Benchmark for skutterudite PrRu4As12

### Lattice constant a
| source | value | notes |
|---|---|---|
| PBEsol | 8.48 Å | calculated |
| experiment | 8.496 Å | filled skutterudite |